Relaxed structures from a DFT study of SiHBr2 adsorbed on Si-terminated Mo5Si3(110)

They can include metastable forms and reference structures, such as a clean host or a free molecule. Learned potentials proposed many of the starting structures, and made any amorphous part.

A slab (Br2HMo30Si25), relaxed in rev-vdW-DF2 with the first 21 atoms held:
58
Lattice="10.0396 0 0 -0.743 10.012 0 0 0 22.5" pbc="T T F"
Si 9.141 0.834 6
Si 7.344 2.503 6
Si 5.547 4.172 6
Si 3.75 5.84 6
Si 1.953 7.509 6
Si 0.156 9.178 6
Mo 6.842 0.161 7.01
Mo 1.4 1.508 7.01
Mo 3.248 3.498 7.01
Mo 7.846 4.845 7.01
Mo -0.346 6.835 7.01
Mo 4.251 8.183 7.01
Si 4.121 0.834 7.129
Si 0.527 4.172 7.129
Si 6.973 7.509 7.129
Mo 8.93 2.409 8.058
Mo 5.758 2.597 8.058
Mo 5.335 5.746 8.058
Mo 2.164 5.935 8.058
Mo 1.741 9.083 8.058
Mo 8.61 9.272 8.058
Mo 5.003 0.013 9.418
Si 0.784 0.844 9.399
Si 7.47 0.834 9.379
Si 3.865 4.162 9.387
Si 7.22 4.17 9.379
Mo -0.358 4.99 9.418
Mo 7.853 6.688 9.427
Si 0.279 7.511 9.379
Si 3.624 7.509 9.379
Mo 6.089 8.327 9.427
Mo 3.233 1.656 9.453
Mo 1.412 3.346 9.453
Mo 8.962 2.404 10.74
Mo 5.736 2.587 10.73
Mo 5.334 5.744 10.717
Mo 2.155 5.912 10.73
Mo 1.735 9.115 10.74
Mo 8.606 9.268 10.72
Mo 6.814 0.142 11.722
Mo 7.852 4.846 11.731
Mo -0.362 6.805 11.723
Mo 4.252 8.19 11.731
Si 4.144 0.81 11.809
Si 0.501 4.192 11.81
Si 6.968 7.504 11.835
Mo 1.375 1.481 11.938
Mo 3.276 3.527 11.864
Si 7.34 2.496 12.736
Si 1.946 7.505 12.736
Si 9.075 0.791 12.781
Si 5.584 4.181 12.774
Si 3.756 5.878 12.775
Si 0.118 9.109 12.781
H 1.425 1.533 13.762
Si 2.527 2.72 14.035
Br 3.833 1.499 15.424
Br 1.213 3.933 15.425

A slab (Br2HMo30Si25), relaxed in rev-vdW-DF2 with the first 21 atoms held:
58
Lattice="10.0396 0 0 -0.743 10.012 0 0 0 22.5" pbc="T T F"
Si 9.141 0.834 6
Si 7.344 2.503 6
Si 5.547 4.172 6
Si 3.75 5.84 6
Si 1.953 7.509 6
Si 0.156 9.178 6
Mo 6.842 0.161 7.01
Mo 1.4 1.508 7.01
Mo 3.248 3.498 7.01
Mo 7.846 4.845 7.01
Mo -0.346 6.835 7.01
Mo 4.251 8.183 7.01
Si 4.121 0.834 7.129
Si 0.527 4.172 7.129
Si 6.973 7.509 7.129
Mo 8.93 2.409 8.058
Mo 5.758 2.597 8.058
Mo 5.335 5.746 8.058
Mo 2.164 5.935 8.058
Mo 1.741 9.083 8.058
Mo 8.61 9.272 8.058
Mo 4.999 0.015 9.427
Si 0.787 0.847 9.411
Si 7.468 0.836 9.378
Mo 3.231 1.653 9.448
Si 3.859 4.158 9.382
Si 7.224 4.164 9.378
Mo -0.358 4.987 9.423
Mo 7.85 6.683 9.424
Si 0.278 7.511 9.375
Si 3.619 7.515 9.376
Mo 6.085 8.325 9.425
Mo 1.409 3.344 9.453
Mo 8.968 2.398 10.749
Mo 5.729 2.584 10.72
Mo 5.329 5.749 10.712
Mo 2.152 5.915 10.715
Mo 1.731 9.118 10.747
Mo 8.593 9.254 10.694
Mo 6.8 0.137 11.72
Mo 7.852 4.834 11.73
Mo -0.368 6.783 11.713
Mo 4.248 8.201 11.727
Si 4.114 0.84 11.826
Si 0.526 4.167 11.819
Si 6.966 7.499 11.832
Mo 1.376 1.462 11.943
Mo 3.273 3.55 11.861
Si 7.335 2.48 12.732
Si 5.596 4.175 12.747
Si 1.933 7.496 12.728
Si 9.06 0.754 12.759
Si 3.764 5.904 12.767
Si 0.076 9.074 12.754
Si 2.772 3.625 14.283
Br 1.667 1.552 14.691
H 1.748 4.524 14.91
Br 4.423 3.6 15.866
